Simulation summary

At the rev-vdW-DF2 level, an ordered monolayer of the phosphonic acid C11H25O3P (R-PO(OH)2 → RPO3H* + ½ H2, R = undecyl) on (111) face of bare copper (molecules packed at 5.21 per nm², 2 to a cell) (remark: not checked against measurements) shows a reaction energy per molecule relative to the uncoated surface and gas-phase molecules (negative = favorable) of -2.15 eV, a monolayer formation energy per unit area from the uncoated surface and the gas (negative if favourable) of -11.2 eV/nm² and a work function of the surface without the monolayer of 5.07 eV.

At the BEEF-vdW on rev-vdW-DF2 geometries level, an ordered monolayer of the phosphonic acid C10H6F17O3P (R-PO(OH)2 → RPO3H* + ½ H2, R = 1H,1H,2H,2H-perfluorodecyl) on (111) face of bare silver (molecules packed at 3.47 per nm², 1 to a cell) (remark: not checked against measurements) shows a reaction energy per molecule relative to the uncoated surface and gas-phase molecules (negative = favorable) of -1.58 eV and a work function of the surface without the monolayer of 4.68 eV.

At the r2SCAN+rVV10 on rev-vdW-DF2 geometries level, an ordered monolayer of the alcohol C4H10O (R-OH → RO* + H*, R = butyl, H* on a surface anion) on pristine (0001) face of the α polymorph of Al$_2$O$_3$ (molecules packed at 3.41 per nm², 2 to a cell) (remark: not checked against measurements; protons moved, so the layer isn't quite the equation's product; a surface atom has sunk, which raises the work function, and another form may be as low) shows a reaction energy per molecule relative to the uncoated surface and gas-phase molecules (negative = favorable) of -2.23 eV.

At the rev-vdW-DF2 level, an ordered monolayer of the phosphonic acid C12H27O3P (R-PO(OH)2 → RPO3H* + H*, R = dodecyl, H* on a surface anion) on bare wurtzite ZnO(10-10) (molecules packed at 3.98 per nm², 2 to a cell) (remark: not checked against measurements; a proton has passed between the heads, so the equation gives their average form) shows a reaction energy per molecule relative to the uncoated surface and gas-phase molecules (negative = favorable) of -3.79 eV and a monolayer formation energy per unit area from the uncoated surface and the gas (negative if favourable) of -15.1 eV/nm².

According to r2SCAN+rVV10 on rev-vdW-DF2 geometries, an ordered monolayer of the thiol C12H26S (R-SH → RS* + H*, R = dodecyl, H* on a surface anion) on bare rutile TiO2(110) (molecules packed at 3.49 per nm², 2 to a cell) (remark: not checked against measurements; sensitive to the slab's thickness; protons moved, so the layer isn't quite the equation's product) has a reaction energy per molecule relative to the uncoated surface and gas-phase molecules (negative = favorable) of -1.93 eV.

At the r2SCAN+rVV10 on rev-vdW-DF2 geometries level, an ordered monolayer of the silanetriol C12H28O3Si (O-H* + R-Si(OH)3 → O-Si(OH)2R* + H2O, R = dodecyl) on silanol-terminated alpha-quartz SiO$_2$(0001) (9.7 OH nm⁻², all geminal) (molecules packed at 3.25 per nm², 2 to a cell) (remark: not checked against measurements; the silanes aren't cross-linked) shows a reaction energy per molecule relative to the uncoated surface and gas-phase molecules (negative = favorable) of -1.27 eV.

According to BEEF-vdW on rev-vdW-DF2 geometries, an ordered monolayer of the phosphonic acid C11H25O3P (R-PO(OH)2 → RPO3H* + ½ H2, R = undecyl) on bare Co(0001) (3.17 molecules per nm², 1 per cell) (remark: not checked against measurements) has a reaction energy per molecule relative to the uncoated surface and gas-phase molecules (negative = favorable) of -1.84 eV and a work function of the surface without the monolayer of 5.13 eV.

According to r2SCAN+rVV10 on rev-vdW-DF2 geometries, an ordered monolayer of the carboxylic acid C19H38O2 (R-COOH → RCOO* + ½ H2, R = octadecyl) on bare Ta(110) (5.21 molecules per nm², 2 per cell) (remark: not checked against measurements; a carboxylate has bent over, and binds through its carbon too) has a reaction energy per molecule relative to the uncoated surface and gas-phase molecules (negative = favorable) of -4.70 eV.

According to r2SCAN+rVV10 on rev-vdW-DF2 geometries, an ordered monolayer of the phosphonic acid C8H19O3P (R-PO(OH)2 → RPO3H* + H*, R = octyl, H* on a surface anion) on unmodified HfO$_2$($\bar{1}$11) in the monoclinic phase (molecules packed at 2.29 per nm², 1 to a cell) (remark: not checked against measurements; protons moved, so the layer isn't quite the equation's product) has a reaction energy per molecule relative to the uncoated surface and gas-phase molecules (negative = favorable) of -4.54 eV.

According to BEEF-vdW on rev-vdW-DF2 geometries, an ordered monolayer of the aminosilane C22H49NSi (O-H* + R-SiMe2(NMe2) → O-SiMe2R* + HNMe2, R = octadecyl) on 4H-SiC(0001), with one OH on each top Si atom (molecules packed at 3.05 per nm², 1 to a cell) (remark: not checked against measurements; on the hexagonally stacked one of this polytype's two terraces) has a reaction energy per molecule relative to the uncoated surface and gas-phase molecules (negative = favorable) of -1.00 eV.

At the rev-vdW-DF2 level, an ordered monolayer of the sulfonic acid C10H5F17O3S (R-SO3H → RSO3* + H*, R = 1H,1H,2H,2H-perfluorodecyl, H* on a surface anion) on unmodified WO$_3$(001) in the monoclinic phase (molecules packed at 3.69 per nm², 2 to a cell) (remark: not checked against measurements; protons moved, so the layer isn't quite the equation's product) shows a reaction energy per molecule relative to the uncoated surface and gas-phase molecules (negative = favorable) of -2.09 eV and a monolayer formation energy per unit area from the uncoated surface and the gas (negative if favourable) of -7.7 eV/nm².

According to r2SCAN+rVV10 on rev-vdW-DF2 geometries, an ordered monolayer of the silanetriol C11H26O3Si (O-H* + R-Si(OH)3 → O-Si(OH)2R* + H2O, R = undecyl) on β-phase Si$_3$N$_4$(0001) (areal densities: OH 6.0 nm⁻², NH 6.0 nm⁻²) (molecules packed at 4 per nm², 2 to a cell) (remark: not checked against measurements; the silanes aren't cross-linked) has a reaction energy per molecule relative to the uncoated surface and gas-phase molecules (negative = favorable) of -1.18 eV.

At the rev-vdW-DF2 level, an ordered monolayer of the carboxylic acid C7H5F9O2 (R-COOH → RCOO* + H*, R = 1H,1H,2H,2H-perfluorohexyl, H* on a surface anion) on bare Cu$_2$O(111) surface (molecules packed at 1.61 per nm², 1 to a cell) (remark: not checked against measurements; a non-stoichiometric surface may be more stable; includes a rearrangement of the surface) shows a reaction energy per molecule relative to the uncoated surface and gas-phase molecules (negative = favorable) of -2.08 eV and a monolayer formation energy per unit area from the uncoated surface and the gas (negative if favourable) of -3.3 eV/nm².

At the r2SCAN+rVV10 on rev-vdW-DF2 geometries level, an ordered monolayer of the carboxylic acid C12H24O2 (R-COOH → RCOO* + ½ H2, R = undecyl) on (0001) face of bare ruthenium (molecules packed at 4.54 per nm², 2 to a cell) (remark: not checked against measurements) shows a reaction energy per molecule relative to the uncoated surface and gas-phase molecules (negative = favorable) of -2.46 eV and a work function of the surface without the monolayer of 5.16 eV.

At the r2SCAN+rVV10 on rev-vdW-DF2 geometries level, an ordered monolayer of the phosphonic acid C10H6F17O3P (R-PO(OH)2 → RPO3H* + ½ H2, R = 1H,1H,2H,2H-perfluorodecyl) on (111) face of bare gold (molecules packed at 3.43 per nm², 1 to a cell) (remark: not checked against measurements; without the herringbone reconstruction) shows a reaction energy per molecule relative to the uncoated surface and gas-phase molecules (negative = favorable) of -1.40 eV and a work function of the surface without the monolayer of 5.26 eV.

At the optB88-vdW on rev-vdW-DF2 geometries level, an ordered monolayer of the phosphonic acid C4H11O3P (R-PO(OH)2 → RPO3* + H2, R = butyl) on bare Mo(110) (4.09 molecules per nm², 2 per cell) (remark: not checked against measurements) shows a reaction energy per molecule relative to the uncoated surface and gas-phase molecules (negative = favorable) of -3.77 eV.

At the BEEF-vdW on rev-vdW-DF2 geometries level, an ordered monolayer of the thiol C18H38S (R-SH → RS* + ½ H2, R = octadecyl) on bare Rh(111) (4.6 molecules per nm², 2 per cell) (remark: not checked against measurements) shows a reaction energy per molecule relative to the uncoated surface and gas-phase molecules (negative = favorable) of -2.69 eV and a work function of the surface without the monolayer of 5.36 eV.

At the BEEF-vdW on rev-vdW-DF2 geometries level, an ordered monolayer of the thiol C2H6S (R-SH → RS* + ½ H2, R = ethyl) on bare TiN(100) surface (molecules packed at 3.2 per nm², 2 to a cell) (remark: not checked against measurements) shows a reaction energy per molecule relative to the uncoated surface and gas-phase molecules (negative = favorable) of -0.95 eV and a work function of the surface without the monolayer of 3.14 eV.

According to optB88-vdW on rev-vdW-DF2 geometries, an ordered monolayer of the amine C8H19N (R-NH2 → RNH2*, R = octyl) on (110) face of bare tungsten (molecules packed at 3.54 per nm², 1 to a cell) (remark: not checked against measurements) has a reaction energy per molecule relative to the uncoated surface and gas-phase molecules (negative = favorable) of -2.06 eV.

According to optB88-vdW on rev-vdW-DF2 geometries, an ordered monolayer of the alkene C14H25F3 (Si-H* + R-CH=CH2 → Si-CH2CH2R*, R = 12,12,12-trifluorododecyl) on hydrogen-terminated silicon (100) 2×1 surface with one hydrogen atom on every dimer atom (molecules packed at 3.38 per nm², 2 to a cell) (remark: not checked against measurements) has a reaction energy per molecule relative to the uncoated surface and gas-phase molecules (negative = favorable) of -2.81 eV.

According to r2SCAN+rVV10 on rev-vdW-DF2 geometries, an ordered monolayer of the thiol C12H26S (R-SH → RS* + H*, R = dodecyl, H* on a surface anion) on bare AlN(10$\bar{1}$0) surface (molecules packed at 3.24 per nm², 1 to a cell) (remark: not checked against measurements) has a reaction energy per molecule relative to the uncoated surface and gas-phase molecules (negative = favorable) of -4.08 eV.